Computed values

tellurium disulfide (TeS2) in C2, +1.2% equibiaxial strain in (100) by r2SCAN+D3(BJ) => strain-induced change in total energy 1.171 meV per atom, ⟨σ∥⟩ (tension positive) 0.601 GPa
α-PbO2-type stannic oxide in Pbcn, applied [010]–[100] shear of +3.6% by r2SCAN => strain-induced change in total energy 6.072 meV per atom, τ_shear 4.547 GPa
lithium niobate-type magnesium metatitanate, -1.5% strain along the [0001] axis, no transverse cell relaxation by r2SCAN => strain-induced change in total energy 2.362 meV per atom, σ (uniaxial, tension positive) -4.467 GPa
3R-silver indium oxide, -1.6% equibiaxial strain in (11-20) by r2SCAN => strain-induced change in total energy 6.774 meV per atom, ⟨σ∥⟩ (tension positive) -4.387 GPa
ordered Mg0.5Zn0.5O in R3m, uniaxial [11-20] strain of -1.5% by PET-OMat-S+D3(BJ) (machine-learned potential) => strain-induced change in total energy 1.039 meV per atom, σ (uniaxial, tension positive) -1.897 GPa
lithium fluoride (LiF), -0.8% equibiaxial strain in (110) by LDA => strain-induced change in total energy 0.873 meV per atom, ⟨σ∥⟩ (tension positive) -1.540 GPa
Cd3STe2 in Imm2, -1% equibiaxial strain in (001) by AM05 => strain-induced change in total energy 0.848 meV per atom, ⟨σ∥⟩ (tension positive) -0.427 GPa
Y2O2BrI in P4mm, applied [110]–[001] shear of +4.5% by rVV10 => strain-induced change in total energy 1.960 meV per atom, τ_shear 0.605 GPa
InAl3PAs3 in Pmm2, uniaxial [010] strain of -2% by GFN1-xTB (tight binding) => strain-induced change in total energy 1.759 meV per atom, σ (uniaxial, tension positive) -1.284 GPa
zinc-blende Si0.5Ge0.5 in F-43m, +2.4% equibiaxial strain in (111) by PET-OMAD-S (machine-learned potential) => strain-induced change in total energy 12.90 meV per atom, ⟨σ∥⟩ (tension positive) 3.888 GPa
MgAgAl4 in C2/m, +1.6% equibiaxial strain in (001) by HSE06 (remark: doubtful) => strain-induced change in total energy 2.802 meV per atom
Rb2HgGeSe4 in I-42m, -1.5% equibiaxial strain in (100) by PBEsol+D3(BJ) => strain-induced change in total energy 2.585 meV per atom, ⟨σ∥⟩ (tension positive) -1.018 GPa